First-principles data

## C₉H₄ClN₃S₂ (P2₁/c)
r²SCAN+D3(BJ) results
reciprocal of the direction-averaged inverse hole effective mass: 2.951 m_e

## Y2GeCl2 (R-3m)
r²SCAN+D3(BJ) results
reciprocal of the direction-averaged inverse hole effective mass: 0.542 m_e

## KCdPS₄ (I-4)
HSE06 results
remark: doubtful
reciprocal of the direction-averaged inverse hole effective mass: 3.348 m_e

## Nb₉AsO₂₅ (P4/n), +1.5% axial strain in the [110] direction
PBEsol results
reciprocal of the direction-averaged inverse hole effective mass: 3.465 m_e
energy difference ΔE with respect to the unstrained lattice: 1.929 meV atom⁻¹
uniaxial stress (tension positive): 3.069 GPa

## urea (CH4N2O) (P-421m), at 6 GPa
rVV10 results
reciprocal of the direction-averaged inverse hole effective mass: 4.098 m_e

## Sr₂SnS₃ (C2/c)
optB88-vdW results
remark: doubtful
reciprocal of the direction-averaged inverse hole effective mass: 0.569 m_e

## NaYCo₄O₈ (F-43m), ε_biax = -3% in the (001) plane, all other strains zero
PBEsol results
remark: doubtful
reciprocal of the direction-averaged inverse hole effective mass: 4.549 m_e

## strontium orthovanadate (Sr₃V₂O₈) (C2), -0.8% (001) biaxial strain
PBEsol results
remark: doubtful
reciprocal of the direction-averaged inverse hole effective mass: 1.965 m_e

## CsK₂InBr₄ (I4/mmm), 4 GPa
GLLB-SC results
reciprocal of the direction-averaged inverse hole effective mass: 0.373 m_e

## niobium oxide arsenate (NbAsO₅) (P4/nmm)
rSCAN results
remark: doubtful
reciprocal of the direction-averaged inverse hole effective mass: 2.289 m_e

## CsCuBr2 (P4/nmm)
PBEsol+D3(BJ) results
reciprocal of the direction-averaged inverse hole effective mass: 1.076 m_e
c11: 41.07 GPa
c12: 38.00 GPa
c13: 10.25 GPa
c33: 58.77 GPa

## chalcopyrite copper aluminum disulfide (I-42d)
PBEsol+D3(BJ) results
reciprocal of the direction-averaged inverse hole effective mass: 0.738 m_e
measured: hole mass 1.1 m_e (single crystal, heavy holes, topmost valence band V1, from exciton translation mass 1.0-1.3, exciton reflectivity analysis)